Calculated properties

At the r2SCAN-D4/SMD//B3LYP-D4 with 12 explicit outer waters level, the aqueous half-reaction [Ce(NO3)(H2O)8]³⁺ + e⁻ ⇌ [Ce(NO3)(H2O)7]²⁺ + H2O (ligand, in any protonation state: nitrate) (remark: the method's mean absolute error on like measurements is 0.30 V; Ce's f orbital was held fixed, which can move it by several kJ/mol) shows a standard electrode potential relative to the standard hydrogen electrode (SHE) of 1.38 V.
At the r2SCAN on r2SCAN+rVV10 geometries level, a surface Ti atom (bonded to 5 O, and to N of the adsorbate; 1.2 Å below the adsorbate-free surface's top heavy atom; one of 2 alike) beside reacted Hf(NMe2)4 (split into C6H18HfN3 (on O and Ti) and C2H6N (on Ti)) on clean rutile TiO₂(110) (surface coverage 0.87 nm⁻²) (remark: other products may be lower; less sure, as electrons probably drifted into a level that the hole pulls down) shows a q_Bader(Ti) with the core hole (hole charge included) of 2.05 e.